Computed values

* orthorhombic Lu3CP [Cmcm]: DFT-PBEsol mean density of states in a window of roughly ±0.2 eV centred on E_F 0.743 states/eV per atom, Voigt–Reuss–Hill shear modulus 64.43 GPa, E_Hill 159.8 GPa, ν_VRH 0.240, v_L (polycrystal) 4.288 km/s, S-wave velocity of the polycrystalline material 2.507 km/s
* rhombohedral Ta2W3Ti2 [R-3m]: DFT-r2SCAN mean density of states in a window of roughly ±0.2 eV centred on E_F 1.122 states/eV per atom
* monoclinic La4AgAuGe4 [Cm], with the lattice vectors of La4AgAuSi4: AM05 mean density of states in a window of roughly ±0.2 eV centred on E_F 0.689 states/eV per atom
* monoclinic Mo5Ag2 [C2/m], with the lattice vectors of Mo5Cu2: BEEF-vdW mean density of states in a window of roughly ±0.2 eV centred on E_F 0.758 states/eV per atom
* trigonal NbIr2Cu3Al2 [P3m1]: rSCAN mean density of states in a window of roughly ±0.2 eV centred on E_F 0.490 states/eV per atom
* HfNi7 [P-6m2]: DFT-PBEsol mean density of states in a window of roughly ±0.2 eV centred on E_F 1.545 states/eV per atom, largest local spin magnetic moment μ_spin 0.322 Bohr magnetons
* trigonal Nb4W2Ta3 [P-3m1]: LDA (VWN) (remark: doubtful) mean density of states in a window of roughly ±0.2 eV centred on E_F 1.022 states/eV per atom
* rhombohedral MgTi3Ru4 [R-3m], biaxially strained by +2% in the (0001) plane: WC mean density of states in a window of roughly ±0.2 eV centred on E_F 0.639 states/eV per atom
* hexagonal Nb4Cu3 [P6/mmm]: DFT (LDA) mean density of states in a window of roughly ±0.2 eV centred on E_F 0.887 states/eV per atom
* rhombohedral In3AlSb4 [R-3m]: DFT (LDA) mean density of states in a window of roughly ±0.2 eV centred on E_F 0.615 states/eV per atom
* rhombohedral Co4ZnSi3 [R3], biaxially strained by -0.8% in the (0001) plane: DFT-PBEsol mean density of states in a window of roughly ±0.2 eV centred on E_F 0.688 states/eV per atom, spin polarisation of the electronic states near the Fermi level -15.03 %, largest local spin magnetic moment μ_spin 0.409 Bohr magnetons, strain energy E_s 1.869 meV atom⁻¹, average in-plane stress (tensile positive) -3.180 GPa
* TiCu2 [Cmcm]: DFT (LDA) mean density of states in a window of roughly ±0.2 eV centred on E_F 0.581 states/eV per atom
* TiNbPb2As2 [P4mm]: HSEsol mean density of states in a window of roughly ±0.2 eV centred on E_F 0.259 states/eV per atom
* trigonal AuSnBi [P3m1]: DFT-HSE06 mean density of states in a window of roughly ±0.2 eV centred on E_F 0.395 states/eV per atom, average Fermi velocity 12.59 10⁵ m/s
* orthorhombic WMoIr2Ni4 [Amm2]: DFT-r2SCAN mean density of states in a window of roughly ±0.2 eV centred on E_F 0.792 states/eV per atom, Voigt–Reuss–Hill shear modulus 114.7 GPa, E_Hill 304.4 GPa, ν_VRH 0.327, v_L (polycrystal) 5.513 km/s, S-wave velocity of the polycrystalline material 2.795 km/s
* trigonal PdAuSb2 [P-3m1], under 2 GPa: r2SCAN+rVV10 mean density of states in a window of roughly ±0.2 eV centred on E_F 0.387 states/eV per atom, average Fermi velocity 8.078 10⁵ m/s